DFT results

a 6-atom Ta cluster on β-Si3N4(10-10) with 4.5 NH2 and 4.5 NH per nm² (no reaction with the surface) was studied in r2SCAN+rVV10 (remark: this method missed its lab check; rests on an intact structure that is metastable against reacting with the surface; the flat form isn't level), where its energy of the heaped or upright form less the flat-lying form equals -4.84 eV.
SiO2(101)-supported Au_6 (α-cristobalite phase, 2.4 –OSiMe3 and 2.4 –OH per nm² of surface) (no reaction with the surface) was studied in DFT (PBEsol) (remark: the same calculation in r2SCAN+rVV10 missed its lab check; may include a change of the surface itself; an atom lies within the surface; the flat form may be barely stable, or a saddle; the flat form isn't level), where its energy of the heaped or upright form less the flat-lying form equals -0.63 eV.
a 3-atom Re cluster on bare TiC(100) (unreacted with the surface) was studied in RPBE (remark: the same calculation in r2SCAN+rVV10 missed its lab check), where its energy of the heaped or upright form less the flat-lying form equals 1.97 eV.
Within RPBE, a 4-atom Al cluster on bare RuO2(110) (unreacted with the surface) (remark: the same calculation in r2SCAN+rVV10 missed its lab check; a larger cell may hold a lower, longer shape; rests on an intact structure that is metastable against reacting with the surface; the slab's magnetism may be an artefact) is found to have an energy of the heaped or upright form less the flat-lying form of 0.71 eV.